Simulation summary

ωB97X-D3(BJ) gives gaseous TaCl4(dmae)⁺ (doublet, cation of: tetrachloro(2-dimethylaminoethoxo)tantalum) a θ_min(Cl–Ta–N) of 83 °, a max. bond angle Cl-Ta-N of 173 °, a θ_min(Cl–Ta–O) of 99 °, a max. bond angle Cl-Ta-O of 151 ° and a θ(N–Ta–O) of 74 °.